Compound; Symmetry; System; Functional; Mass per unit volume [g cm⁻³]; Average nearest-neighbour interatomic distance [Å]; a [Å]; Cell length c [Å]; Average bond length from Ta to its 3 closest atoms [Å]; Average bond length from W to its 3 closest atoms [Å]
WTaN; R3m; superlattice with a 1 + 1 repeat; DFT (LDA); 17.10; 2.139; 2.893; 15.22; 2.171; 2.123